crystal  space group  system  theory  shear modulus [GPa]  elastic modulus (E) [GPa]
Zr3AlC2 MAX phase  -  -  r²SCAN  113  272
ThTaN3  Pnma  -  r²SCAN+rVV10  142  361
SrYbSi2P4  C2  -  r²SCAN+rVV10  25  66
LiCrSi2O6  C2/c  -  r²SCAN  78  197
SrV2O6  C2/m  -  r²SCAN  26  65
FeTa2O6  P42/mnm  -  r²SCAN+U  88  231
wurtzite-derived ZnSiN2  -  -  PBE  117  291
GdPt2In  P6_3/mmc  -  r²SCAN  42  113
RbAlF4  P4/mmm  -  r²SCAN+rVV10  38  97
PdAu2Bi3  P6_322  -  r²SCAN  19  53
Eu3CuBe2Ge3  P-6m2  -  r²SCAN  48.1  116
NbCrGe  P-62m  no spin  r²SCAN  101  262
Ti2Cd3C  P6_3/mmc  -  r²SCAN  52  132
Ti2MoIr3Ga3  P63/mmc  no spin  PBE  36  102
U2O3Cl4  C2/m  -  r²SCAN+rVV10  18  48
Na5Zr2F13  C2/m  -  r²SCAN  23.5  61
tetragonal CsN3  -  -  r²SCAN+rVV10  5  13
Ta2VO4  Pnnm  -  r²SCAN  129  315
NiBe8  I4/mmm  -  r²SCAN  87  215
Zr3Ni2Be4  C2/m  -  r²SCAN  56  148
RbScF4  P21/m  -  r²SCAN+rVV10  24  59
CaPt2B  P6_222  -  PBE  40.6  111
ScRh2Si2  I4/mmm  -  r²SCAN  88  226
IrPt2Zn5  Pnma  -  r²SCAN+rVV10  47  129